Simulation summary

Within PBEsol on r2SCAN+rVV10 geometries, rutile-structured TiO2 with 2 aluminum substituted for titanium and 1 missing oxygen atom per 8 formula units (pseudomorphic (001) film on RuO2, lowest-energy arrangement identified, monoclinic Cm, parent rutile axes, a ≤ b) (remark: not checked against measurements) is found to have a mean Born effective charge of O along a of -2.59 e, a mean Born effective charge of O along b of -2.59 e and a mean Born effective charge of O along c of -3.02 e.
a rutile cell of 8 TiO2 formula units in which zirconium replaces 1 of the titanium atoms (coherent (110) epilayer on SnO2 substrate, SG Cm, ideal rutile crystal axes (a ≤ b)) was studied in PBEsol on r2SCAN+rVV10 geometries (remark: not checked against measurements; functionals give different space groups; for one orientation of the dopants), where its mean Born effective charge of O along a equals -2.85 e, its mean Born effective charge of O along b equals -2.85 e and its mean Born effective charge of O along c equals -3.23 e.
Within PBEsol on r2SCAN+rVV10 geometries, rutile-structured TiO2 with 2 aluminum substituted for titanium and 1 missing oxygen atom per 8 formula units (most stable candidate in the search, -2% biaxially strained (101) layer with P1 symmetry, rutile prototype axes) (remark: not checked against measurements) is found to have a mean Born effective charge of O along a of -2.61 e, a mean Born effective charge of O along b of -2.58 e and a mean Born effective charge of O along c of -3.02 e.
anatase TiO2 with 1 Ge for Ti in 16 formula units (stress-free, space group P-4m2, the ideal anatase cell's axes a ≤ b) was studied in PBEsol on r2SCAN+rVV10 geometries (remark: not checked against measurements), where its mean Born effective charge of O along a equals -3.17 e, its mean Born effective charge of O along b equals -3.17 e and its mean Born effective charge of O along c equals -2.80 e.
a TiO2/GeO2 superlattice (anatase structure, (100) orientation) (1 and 1 cation planes in turn, stress-free, space group P21/m, the ideal anatase cell's axes) was studied in PBEsol on r2SCAN+rVV10 geometries (remark: not checked against measurements), where its mean Born effective charge of O along a equals -2.55 e, its mean Born effective charge of O along b equals -2.66 e and its mean Born effective charge of O along c equals -2.34 e.
Zr-substituted anatase TiO2 (1 Zr on Ti sites per 8 formula units) ((101) film at +2% biaxial strain, space group P1, the ideal anatase cell's axes) was studied in PBEsol on r2SCAN+rVV10 geometries (remark: not checked against measurements), where its mean Born effective charge of O along a equals -3.28 e, its mean Born effective charge of O along b equals -3.05 e and its mean Born effective charge of O along c equals -2.78 e.
the 8-formula-unit rutile TiO2 cell containing 1 Mg in place of Ti and 1 more in interstitial positions (minimum-energy configuration among those examined, no residual stress, sp. gr. P1, rutile parent-cell axes (a ≤ b)) was studied in PBEsol on r2SCAN+rVV10 geometries (remark: not checked against measurements), where its mean Born effective charge of O along a equals -2.48 e, its mean Born effective charge of O along b equals -2.42 e and its mean Born effective charge of O along c equals -3.06 e.
Within PBEsol on r2SCAN+rVV10 geometries, rutile-structured TiO2 with Sc-for-Ti and Cl-for-O substitutions (1 and 1, respectively, per 8-f.u. supercell) (lowest-energy configuration found, relaxed to zero stress, space group Cm, parent rutile axes with a ≤ b) (remark: not checked against measurements) is found to have a mean Born effective charge of O along a of -2.84 e, a mean Born effective charge of O along b of -2.81 e, a mean Born effective charge of O along c of -3.33 e, a mean Born effective charge of Cl along a of -1.32 e, a mean Born effective charge of Cl along b of -1.33 e and a mean Born effective charge of Cl along c of -1.61 e.
Within PBEsol on r2SCAN+rVV10 geometries, rutile-structured TiO2 with Dy-for-Ti and F-for-O substitutions (1 and 1, respectively, per 8-f.u. supercell) (lowest-energy configuration found, relaxed to zero stress, space group Cm, parent rutile axes with a ≤ b) (remark: not checked against measurements) is found to have a mean Born effective charge of O along a of -2.83 e, a mean Born effective charge of O along b of -2.83 e, a mean Born effective charge of O along c of -3.31 e, a mean Born effective charge of F along a of -1.55 e, a mean Born effective charge of F along b of -1.55 e and a mean Born effective charge of F along c of -2.00 e.
Within PBEsol on r2SCAN+rVV10 geometries, perovskite SrTiO3 ((111) film at -3% biaxial strain, space group C2/m, pseudocubic axes a ≤ b ≤ c) (remark: not checked against measurements) is found to have a mean Born effective charge of O along a of -3.25 e, a mean Born effective charge of O along b of -3.28 e and a mean Born effective charge of O along c of -3.28 e.
Within PBEsol on r2SCAN+rVV10 geometries, rutile TiO2 with 2 W for Ti and 1 Ti vacancy in 8 formula units (lowest arrangement found, stress-free, space group C2/m, the ideal rutile cell's axes a ≤ b) (remark: not checked against measurements; its symmetry isn't settled) is found to have a mean Born effective charge of O along a of -2.87 e, a mean Born effective charge of O along b of -2.87 e and a mean Born effective charge of O along c of -3.03 e.
Within PBEsol on r2SCAN+rVV10 geometries, a (100)-oriented TiO2/SiO2 superlattice in the rutile structure (2 and 1 cation planes in turn, stress-free, space group Pnnm, the ideal rutile cell's axes) (remark: not checked against measurements) is found to have a mean Born effective charge of O along a of -2.50 e, a mean Born effective charge of O along b of -2.45 e and a mean Born effective charge of O along c of -3.23 e.